## InGaZnO4 (amorphous, low density, 4.75 g/cm³), O atom (neighbours Zn at 1.83 Å (which has 3 O), Ga at 1.85 Å (4 O), Ga at 2.15 Å (5 O)), defect-free, quenched sample 8, 1 eV broadening, energy scale calibrated to ZnO's measured peak
r²SCAN with half a core hole results
remark: not checked against measurements; a learned potential made the glass
absolute height of the 1st of 4 peaks in the oxygen K-edge absorption spectrum: 0.97 Mb
X-ray absorption cross-section σ at the 2nd of 4 O K-edge peaks: 0.79 Mb
O K-edge absorption cross section at the 3rd of 4 peaks: 0.89 Mb
photoabsorption cross-section σ at O K-edge peak 4 of 4: 0.58 Mb

## β-Si3N4(0001) with 6.0 NH2 and 6.0 NH per nm², etch step (*N)2SnF2 + HF(g) → (*N)SnF3···*NH (HF adding across the Sn-N back bond; once the site has reacted with 1 HF; Sn in place of the reacting Si atom; the site also has a dative bond to *NH2), 1.50 nm² cell
rev-vdW-DF2//r²SCAN+rVV10 results
remark: r2SCAN+rVV10 missed its lab check on barriers
ΔE‡ relative to the adsorbed reactants: 0.47 eV
E_TS (relative to separated reactants): -0.34 eV
E_a (reverse): 0.39 eV

## substitutional Ir atom in the top layer of Pd(100)
RPBE on rescaled rev-vdW-DF2 geometries results
remark: the same calculation in rev-vdW-DF2 missed its lab check on pure metals
substitution energy E_sub (Ir on the Pd site, elemental solid reference states): 0.92 eV
solute segregation energy (zero at the corresponding site 3.9 Å deep, negative where this site is more stable): 0.53 eV

## RhCl(PF3)2(a) → Rh(PF3)2(a) + Cl(a) on the Rh(111) surface with a preadsorbed oxygen density of 5.1 atoms/nm², 1.57 nm² cell
harmonic transition-state theory on RPBE//rev-vdW-DF2 results
remark: the barrier may be too high, as the path starts above the reactants' lowest state; may be too fast, as any rise to the separated fragments isn't counted
log10(k_f/s⁻¹) at 200 °C: 9.3
log10(k_f/s⁻¹) at 300 °C: 9.9
log10(k_f/s⁻¹) at 400 °C: 10.3
log10 of the reactive sticking probability at 300 °C, assuming no blocking by the layer: -2.0

## CH3N(CH)CH2(ads) → CH3NCH2(ads) + CH(ads) on Pt(111)
harmonic transition-state theory on rev-vdW-DF2 results
remark: this method missed its lab check on barriers
log10(k_f/s⁻¹) at 200 °C: -0.1
log10(k_f/s⁻¹) at 300 °C: 2.2
log10(k_f/s⁻¹) at 400 °C: 3.8
300 °C reverse rate constant per site at unit coverages, log10(k/s⁻¹): 1.0

## one carbon atom introduced into the amorphous WN structure, in one cell, at the most stable site, with nearby atoms W 2.04, W 2.11, W 2.17, W 2.23, W 2.25, W 2.31 Å away
r²SCAN results
remark: a most stable site has a host atom moved to another place, and a lower one may have been missed; a learned potential made the glass
Bader atomic charge q(C): -1.56 e
approximate partial volume of C: 5.0 Å³
largest displacement magnitude among host atoms (on N): 2.44 Å

## CoSi2 (space group No. 225), solute In atoms, rich limits set by the pure elements or spontaneous vacancies, ignoring other compounds
PBEsol on r²SCAN geometries results
remark: the same calculation in r2SCAN missed its lab check; may not be converged with the cell's size; this route is in doubt
Q (V_Si mechanism, equilibrium, Co-rich, from the most stable site): 2.60 eV
Q (V_Si mechanism, equilibrium, Si-rich, from the most stable site): 3.47 eV

## interstitial O near the interface of amorphous HfO2 on monolayer WSe2, 6.8 Å into the amorphous HfO2 from interface 2, bonded to 3 Hf at charge 0, bonded to 3 Hf at charge -2
TASK results
remark: one site in one model; shallow levels aren't counted; its depth differs with its charge
charge state stable throughout the bandgap of single-layer WSe2: -2 e

## CH3OH adsorbate on a Mo/Si-terminated (110) slab of tetragonal MoSi2
RPBE//rev-vdW-DF2 results
remark: the same calculation in rev-vdW-DF2 missed its lab check
adsorbate binding energy (negative = attractive): -0.28 eV
E_form (ref. CH4(g), H2O(g), H2(g)): 1.01 eV

## 4H-SiC, substitutional Mg impurity at the Si site neighboring a substitutional P impurity at the C site, on the quasi-cubic site of C and the quasi-cubic site of Si, net spin 3 μB at charge +2 and 2 μB at charge +1
r²SCAN results
remark: the spin is unsure; one charge would lose its carrier to a band; such values missed their lab check
PL FWHM (0 K, electron capture, initial charge +2): 0.30 eV

## a-InGaZnO (In:Ga:Zn = 2:3:1), O atom (neighbours Ga at 1.86 Å (which has 4 O), Ga at 1.95 Å (5 O), In at 2.13 Å (4 O); 3.25 Å from the defect) at an O vacancy holding one H (charge 0; as H on metal; the missing O was bonded to 2 In and 2 Ga; nearest metals Ga at 2.0 Å, Ga at 2.0 Å, In at 2.5 Å, In at 2.5 Å and In at 3.5 Å)
r²SCAN results
remark: a learned potential made the glass; this form is never the stable one in HSE06
s-orbital spin population in the atom's PAW sphere: 0.006 electrons
p-orbital spin population in the atom's PAW sphere: 0.046 electrons

## F/a-Al2O3 at 7.2 F atoms nm⁻², surface Al atom (bonded to F and 4 O, and to C of the adsorbate; 1.8 Å below the adsorbate-free surface's top heavy atom) beside intact adsorbed CF2, coverage 0.90 per nm²
PBEsol ΔSCF on r²SCAN+rVV10 geometries results
remark: its lab check passed, but had no case like this; one small patch, and a learned potential made the glass; the surface is metastable, as it has a lower form; at best metastable, as a reacted form is lower
Al 2p3/2 binding energy shift relative to the substrate peak: 0.52 eV